Calculated properties

trigonal Nb<sub>2</sub>SrCa<sub>3</sub>O<sub>9</sub> (P-3m1, No. 164) was studied in PBEsol, where its electron effective mass equals 0.72 m0.
RuPI (P-6m2) was studied in optB88-vdW, where its formation energy equals 0.11 eV atom⁻¹.